β-Ga2O3(001) slab in vacuum (6 cation layers, bulk space group C2/m), indexed using lattice parameters 12.2, 3.0 and 5.8 Å, applied biaxial strain of -2%, nothing adsorbed by r2SCAN+rVV10 (remark: not checked against measurements) -> normal stress along the film's 2.98 Å in-plane cell edge for bulk material under identical strain (compression negative) -8.54 GPa, bulk stress σyy at the same strain (y in-plane and perpendicular to the 2.98 Å cell edge, tension positive) -4.92 GPa, absolute in-plane shear stress of the equally strained bulk along the 2.98 Å lattice vector 0.00 GPa, tensile (+) or compressive (−) surface stress along the cell's 2.98 Å axis 2.25 N/m, surface stress ⊥ 2.98 Å cell edge (+ tensile, − compressive) 9.90 N/m, magnitude of the surface shear stress along the 2.98 Å cell edge 0.01 N/m